Task: estimate the HSE06 hybrid DFT result for the (H_i–Nb_Hf) defect complex in monoclinic HfO2 (P2_1/c) (in its lowest form at each charge) (remark: the supercell may bias an open shell's anisotropy; not checked against measurements).
Answer: ΔE^f (q = +1, EF = Ev, hydrostatic, ΔV/V0 = -1.5%) -32 meV, ΔE^f (q = +1, EF = Ev, hydrostatic, ΔV/V0 = +1.5%) 7 meV, formation enthalpy change of the defect in charge state +1 with -2% equibiaxial strain in the (001) plane, Fermi energy at the valence-band edge -30 meV, formation enthalpy change of the defect in charge state +1 with +2% equibiaxial strain in the (001) plane, Fermi energy at the valence-band edge -27 meV, formation energy relative to the unstrained crystal at -1% strain under [100] uniaxial stress, charge +1, Fermi energy at the valence band edge -23 meV and formation energy relative to the unstrained crystal at +1% strain under [100] uniaxial stress, charge +1, Fermi energy at the valence band edge 16 meV